- amorphous 2:1:3 indium-gallium-zinc oxide, O atom (bonded to 1 In, 1 Ga and 1 Zn; to 1 In, 1 Ga and 2 Zn without the defect; 2.55 Å from the defect) at an O vacancy (charge 0; the missing O was bonded to 2 In, 1 Ga and 1 Zn; nearest metals In at 2.3 Å, In at 2.4 Å, Zn at 2.5 Å, Ga at 3.0 Å and Zn at 3.2 Å): r²SCAN (remark: not checked against measurements; a learned potential made the glass; with the core hole its sign may differ) initial-state ΔBE(O 1s) vs. the O mean in the defect-free film -0.22 eV, O 1s binding energy shift in the initial-state approximation, relative to the same atom without the defect -0.12 eV
- amorphous InZnO_x (In/Zn = 1/3), O atom (bonded to 1 In and 3 Zn; 3.37 Å from the defect) at an O vacancy holding one H (charge +1; as H on metal; the missing O was bonded to 1 In and 3 Zn; nearest metals Zn at 1.8 Å, In at 2.1 Å, Zn at 2.5 Å, Zn at 2.6 Å and Zn at 2.9 Å): r²SCAN (remark: not checked against measurements; a learned potential made the glass; without the cell's charged background, about 0.2 eV higher per unit of positive charge; with the core hole its sign may differ) initial-state ΔBE(O 1s) vs. the O mean in the defect-free film 0.36 eV, O 1s binding energy shift in the initial-state approximation, relative to the same atom without the defect 0.06 eV
- amorphous 1:4:1 indium-gallium-zinc oxide, O atom (bonded to 2 Ga and 1 Zn; 2.69 Å from the defect) at an O vacancy holding one H (charge +1; as H on metal; the missing O was bonded to 1 In and 2 Ga; nearest metals Ga at 1.8 Å, Ga at 1.9 Å, In at 2.4 Å, Ga at 3.2 Å and Ga at 3.5 Å): r²SCAN (remark: not checked against measurements; a learned potential made the glass; without the cell's charged background, about 0.2 eV higher per unit of positive charge; with the core hole its sign may differ) initial-state ΔBE(O 1s) vs. the O mean in the defect-free film -0.46 eV, O 1s binding energy shift in the initial-state approximation, relative to the same atom without the defect 0.14 eV
- amorphous 3:1:1 indium-gallium-zinc oxide, O atom (bonded to 4 In; to 3 In without the defect; 3.55 Å from the defect) at interstitial H (charge -1; as a hydroxyl; nearest metals Zn at 2.5 Å, In at 2.6 Å, In at 2.6 Å, Ga at 2.6 Å and In at 2.9 Å): r²SCAN (remark: not checked against measurements; a learned potential made the glass; metals trap two of the electrons, and in HSE06 such forms are almost never as stable as charge +1; includes a lasting rearrangement of the glass; without the cell's charged background, about 0.2 eV higher per unit of positive charge; with the core hole its sign may differ) initial-state ΔBE(O 1s) vs. the O mean in the defect-free film -0.06 eV, O 1s binding energy shift in the initial-state approximation, relative to the same atom without the defect 0.08 eV
- amorphous InGaO_x (In/Ga = 3/1), O atom (bonded to 3 In and 1 Ga; 2.69 Å from the defect) at an O vacancy holding two H (charge +2; as one H on metal and a hydroxyl; the missing O was bonded to 3 In and 1 Ga; nearest metals In at 2.1 Å, Ga at 2.2 Å, In at 2.2 Å, In at 2.5 Å and In at 3.4 Å): r²SCAN (remark: not checked against measurements; a learned potential made the glass; without the cell's charged background, about 0.2 eV higher per unit of positive charge; with the core hole its sign may differ) initial-state ΔBE(O 1s) vs. the O mean in the defect-free film 0.31 eV, O 1s binding energy shift in the initial-state approximation, relative to the same atom without the defect 0.52 eV
- amorphous 5:1:6 indium-gallium-zinc oxide, O atom (bonded to 1 In and 3 Zn; 3.67 Å from the defect) (the lower in shift of 2 such) at interstitial H (charge +1; as a hydroxyl; nearest metals Zn at 2.2 Å, In at 2.5 Å, Zn at 2.5 Å, In at 2.5 Å and In at 2.6 Å): r²SCAN (remark: not checked against measurements; a learned potential made the glass; without the cell's charged background, about 0.2 eV higher per unit of positive charge; with the core hole its sign may differ) initial-state ΔBE(O 1s) vs. the O mean in the defect-free film -0.02 eV, O 1s binding energy shift in the initial-state approximation, relative to the same atom without the defect 0.13 eV
- amorphous Ga-Zn oxide (Ga:Zn = 1:1), O atom (neighbours Ga at 1.77 Å (which has 4 O), Zn at 1.97 Å (3 O), Zn at 2.01 Å (5 O); 2.84 Å from the defect) at interstitial H (charge -1; as H on metal; nearest metals Zn at 1.7 Å, Zn at 1.7 Å, Zn at 3.2 Å, Ga at 3.3 Å and Ga at 3.3 Å): r²SCAN (remark: not checked against measurements; a learned potential made the glass; usually not the lowest form at this charge; without the cell's charged background, about 0.2 eV higher per unit of positive charge; with the core hole its sign may differ) initial-state ΔBE(O 1s) vs. the O mean in the defect-free film -1.31 eV, O 1s binding energy shift in the initial-state approximation, relative to the same atom without the defect -0.96 eV
- amorphous In-Ga-Zn oxide (In:Ga:Zn = 2:3:1), O atom (bonded to 1 In and 2 Ga; 2.58 Å from the defect) at interstitial H (charge -1; as H on metal; nearest metals In at 1.8 Å, Zn at 1.9 Å, Ga at 2.3 Å, In at 2.6 Å and In at 3.5 Å): r²SCAN (remark: not checked against measurements; a learned potential made the glass; usually not the lowest form at this charge; includes a lasting rearrangement of the glass; without the cell's charged background, about 0.2 eV higher per unit of positive charge; with the core hole its sign may differ) initial-state ΔBE(O 1s) vs. the O mean in the defect-free film 0.22 eV, O 1s binding energy shift in the initial-state approximation, relative to the same atom without the defect 0.44 eV
- amorphous Ga-Zn oxide (Ga:Zn = 1:2), O atom (bonded to 1 Ga and 2 Zn; 2.67 Å from the defect) at an O vacancy (charge +2; the missing O was bonded to 1 Ga and 2 Zn; nearest metals Zn at 2.3 Å, Zn at 2.6 Å, Ga at 2.9 Å, Zn at 3.1 Å and Zn at 3.1 Å): r²SCAN (remark: not checked against measurements; a learned potential made the glass; without the cell's charged background, about 0.2 eV higher per unit of positive charge; with the core hole its sign may differ) initial-state ΔBE(O 1s) vs. the O mean in the defect-free film -0.48 eV, O 1s binding energy shift in the initial-state approximation, relative to the same atom without the defect 0.19 eV
- amorphous In-Zn oxide (In:Zn = 1:2), O atom (bonded to 3 Zn; 3.12 Å from the defect) at interstitial H (charge -1; as H on metal; nearest metals Zn at 1.6 Å, Zn at 1.7 Å, Zn at 3.2 Å, Zn at 3.2 Å and Zn at 3.2 Å): r²SCAN (remark: not checked against measurements; a learned potential made the glass; usually not the lowest form at this charge; without the cell's charged background, about 0.2 eV higher per unit of positive charge; with the core hole its sign may differ) initial-state ΔBE(O 1s) vs. the O mean in the defect-free film -0.51 eV, O 1s binding energy shift in the initial-state approximation, relative to the same atom without the defect -0.08 eV
- amorphous InZnO_x (In/Zn = 5/1), O atom (bonded to 3 In; to 3 In and 1 Zn without the defect; 1.53 Å from the defect) at interstitial H (charge +1; as a hydroxyl; nearest metals Zn at 2.5 Å, Zn at 2.5 Å, In at 2.7 Å, In at 2.7 Å and In at 2.8 Å): r²SCAN (remark: not checked against measurements; a learned potential made the glass; without the cell's charged background, about 0.2 eV higher per unit of positive charge; with the core hole its sign may differ) initial-state ΔBE(O 1s) vs. the O mean in the defect-free film -0.53 eV, O 1s binding energy shift in the initial-state approximation, relative to the same atom without the defect -0.09 eV
- amorphous In-Ga oxide (In:Ga = 1:1), O atom (neighbours Ga at 1.82 Å (which has 4 O), Ga at 1.84 Å (4 O), In at 2.24 Å (6 O); 1.98 Å from the defect) at an O vacancy (charge +2; the missing O was bonded to 1 In and 2 Ga; nearest metals Ga at 2.2 Å, Ga at 2.3 Å, In at 2.5 Å, Ga at 2.8 Å and Ga at 3.6 Å): r²SCAN (remark: not checked against measurements; a learned potential made the glass; without the cell's charged background, about 0.2 eV higher per unit of positive charge; with the core hole its sign may differ) initial-state ΔBE(O 1s) vs. the O mean in the defect-free film 1.15 eV, O 1s binding energy shift in the initial-state approximation, relative to the same atom without the defect 0.98 eV
- amorphous 1:2:1 indium-gallium-zinc oxide, O atom (bonded to 3 In and 1 Ga; 3.51 Å from the defect) at interstitial H (charge -1; as a hydroxyl; nearest metals Zn at 2.5 Å, Ga at 2.5 Å, Ga at 2.6 Å, Zn at 2.9 Å and Ga at 3.1 Å): r²SCAN (remark: not checked against measurements; a learned potential made the glass; it may ionize in a larger cell; metals trap two of the electrons, and in HSE06 such forms are almost never as stable as charge +1; includes a lasting rearrangement of the glass; without the cell's charged background, about 0.2 eV higher per unit of positive charge; with the core hole its sign may differ) initial-state ΔBE(O 1s) vs. the O mean in the defect-free film -0.19 eV, O 1s binding energy shift in the initial-state approximation, relative to the same atom without the defect -0.20 eV
- amorphous InZnO_x (In/Zn = 2/1), O atom (bonded to 3 In and 1 Zn; 3.62 Å from the defect) at an O vacancy (charge 0; the missing O was bonded to 3 In; nearest metals In at 1.9 Å, In at 2.0 Å, In at 2.5 Å, Zn at 3.0 Å and Zn at 3.1 Å): r²SCAN (remark: not checked against measurements; a learned potential made the glass; with the core hole its sign may differ) initial-state ΔBE(O 1s) vs. the O mean in the defect-free film -0.23 eV, O 1s binding energy shift in the initial-state approximation, relative to the same atom without the defect 0.05 eV
- amorphous In-Ga oxide (In:Ga = 1:5), O atom (bonded to 3 Ga; 2.71 Å from the defect) at interstitial H (charge -1; as a hydroxyl; nearest metals Ga at 2.3 Å, Ga at 2.5 Å, Ga at 2.6 Å, Ga at 2.7 Å and Ga at 2.9 Å): r²SCAN (remark: not checked against measurements; a learned potential made the glass; metals trap two of the electrons, and in HSE06 such forms are almost never as stable as charge +1; includes a lasting rearrangement of the glass; without the cell's charged background, about 0.2 eV higher per unit of positive charge; with the core hole its sign may differ) initial-state ΔBE(O 1s) vs. the O mean in the defect-free film 0.06 eV, O 1s binding energy shift in the initial-state approximation, relative to the same atom without the defect -0.11 eV
- amorphous GaZnO_x (Ga/Zn = 5/1), O atom (bonded to 3 Ga; 3.68 Å from the defect) at an O vacancy holding two H (charge +2; as one H on metal and a hydroxyl; the missing O was bonded to 3 Ga; nearest metals Ga at 1.8 Å, Ga at 1.8 Å, Ga at 2.5 Å, Ga at 3.3 Å and Ga at 3.4 Å): r²SCAN (remark: not checked against measurements; a learned potential made the glass; without the cell's charged background, about 0.2 eV higher per unit of positive charge; with the core hole its sign may differ) initial-state ΔBE(O 1s) vs. the O mean in the defect-free film -0.21 eV, O 1s binding energy shift in the initial-state approximation, relative to the same atom without the defect 0.18 eV
- amorphous In-Ga oxide (In:Ga = 2:1), O atom (bonded to 3 In and 1 Ga; 3.28 Å from the defect) at an O vacancy (charge 0; the missing O was bonded to 2 In and 1 Ga; nearest metals In at 1.7 Å, In at 1.9 Å, Ga at 2.0 Å, In at 3.6 Å and In at 3.8 Å): r²SCAN (remark: not checked against measurements; a learned potential made the glass; with the core hole its sign may differ) initial-state ΔBE(O 1s) vs. the O mean in the defect-free film -0.03 eV, O 1s binding energy shift in the initial-state approximation, relative to the same atom without the defect 0.08 eV
- amorphous 4:1:1 indium-gallium-zinc oxide, O atom (bonded to 4 In; 3.12 Å from the defect) at interstitial H (charge -1; as a hydroxyl; nearest metals Zn at 2.4 Å, In at 2.5 Å, Zn at 2.7 Å, In at 2.8 Å and In at 3.0 Å): r²SCAN (remark: not checked against measurements; a learned potential made the glass; it may ionize in a larger cell; metals trap two of the electrons, and in HSE06 such forms are almost never as stable as charge +1; without the cell's charged background, about 0.2 eV higher per unit of positive charge; with the core hole its sign may differ) initial-state ΔBE(O 1s) vs. the O mean in the defect-free film -0.14 eV, O 1s binding energy shift in the initial-state approximation, relative to the same atom without the defect 0.24 eV
- amorphous GaZnO_x (Ga/Zn = 1/5), O atom (bonded to 4 Zn; 2.95 Å from the defect) at an O vacancy holding two H (charge +2; as one H on metal and a hydroxyl; the missing O was bonded to 4 Zn; nearest metals Zn at 1.9 Å, Zn at 2.0 Å, Zn at 2.4 Å, Zn at 2.7 Å and Zn at 3.5 Å): r²SCAN (remark: not checked against measurements; a learned potential made the glass; without the cell's charged background, about 0.2 eV higher per unit of positive charge; with the core hole its sign may differ) initial-state ΔBE(O 1s) vs. the O mean in the defect-free film 0.21 eV, O 1s binding energy shift in the initial-state approximation, relative to the same atom without the defect 0.26 eV
- amorphous 10:1:1 indium-gallium-zinc oxide, O atom (bonded to 3 In; 3.80 Å from the defect) at an O vacancy holding one H (charge +1; as H on metal; the missing O was bonded to 1 In, 1 Ga and 1 Zn; nearest metals Ga at 1.8 Å, Zn at 2.0 Å, In at 2.2 Å, In at 3.3 Å and In at 3.7 Å): r²SCAN (remark: not checked against measurements; a learned potential made the glass; the structure isn't a minimum in HSE06; without the cell's charged background, about 0.2 eV higher per unit of positive charge; with the core hole its sign may differ) initial-state ΔBE(O 1s) vs. the O mean in the defect-free film -0.86 eV, O 1s binding energy shift in the initial-state approximation, relative to the same atom without the defect 0.05 eV
- amorphous In-Ga-Zn oxide (In:Ga:Zn = 4:2:3), O atom (bonded to 3 In and 1 Zn; 3.50 Å from the defect) at an O vacancy holding one H (charge -1; as H on metal; the missing O was bonded to 3 In and 1 Zn; nearest metals In at 2.0 Å, In at 2.0 Å, Zn at 2.3 Å, In at 2.7 Å and Zn at 3.2 Å): r²SCAN (remark: not checked against measurements; a learned potential made the glass; it may ionize in a larger cell; metals trap two of the electrons, and in HSE06 such forms are almost never as stable as charge +1; without the cell's charged background, about 0.2 eV higher per unit of positive charge; with the core hole its sign may differ) initial-state ΔBE(O 1s) vs. the O mean in the defect-free film -0.10 eV, O 1s binding energy shift in the initial-state approximation, relative to the same atom without the defect -0.36 eV
- amorphous 2:1:1 indium-gallium-zinc oxide, O atom (bonded to 1 In, 2 Ga and 1 Zn; 3.15 Å from the defect) at interstitial H (charge -1; as H on metal; nearest metals In at 1.8 Å, In at 2.1 Å, In at 2.8 Å, Ga at 3.1 Å and In at 3.2 Å): r²SCAN (remark: not checked against measurements; a learned potential made the glass; usually not the lowest form at this charge; without the cell's charged background, about 0.2 eV higher per unit of positive charge; with the core hole its sign may differ) initial-state ΔBE(O 1s) vs. the O mean in the defect-free film 0.54 eV, O 1s binding energy shift in the initial-state approximation, relative to the same atom without the defect -0.08 eV
- amorphous InZnO_x (In/Zn = 1/5), O atom (bonded to 4 Zn; 3.97 Å from the defect) at interstitial H (charge +1; as a hydroxyl; nearest metals Zn at 2.4 Å, Zn at 2.4 Å, Zn at 2.6 Å, Zn at 2.6 Å and In at 2.7 Å): r²SCAN (remark: not checked against measurements; a learned potential made the glass; without the cell's charged background, about 0.2 eV higher per unit of positive charge; with the core hole its sign may differ) initial-state ΔBE(O 1s) vs. the O mean in the defect-free film 0.15 eV, O 1s binding energy shift in the initial-state approximation, relative to the same atom without the defect 0.12 eV
- amorphous 1:1:2 indium-gallium-zinc oxide, O atom (bonded to 4 Zn; 3.39 Å from the defect) at interstitial H (charge +1; as a hydroxyl; nearest metals Zn at 2.3 Å, Zn at 2.4 Å, Ga at 2.8 Å, Zn at 3.1 Å and Ga at 3.2 Å): r²SCAN (remark: not checked against measurements; a learned potential made the glass; without the cell's charged background, about 0.2 eV higher per unit of positive charge; with the core hole its sign may differ) initial-state ΔBE(O 1s) vs. the O mean in the defect-free film 0.03 eV, O 1s binding energy shift in the initial-state approximation, relative to the same atom without the defect 0.17 eV